DFT results

AgCrNpO6 in P-31c / r2SCAN+U / enthalpy of formation: -1.93 eV atom⁻¹
Mg₄RuIrSn₂ in #187 / DFT-r2SCAN / enthalpy of formation: -0.31 eV atom⁻¹
green phase BaGd₂CuO₅ / DFT-r2SCAN / enthalpy of formation: -2.91 eV atom⁻¹
CsNaPdAs2 in Cmcm / r2SCAN+rVV10 / enthalpy of formation: -0.60 eV atom⁻¹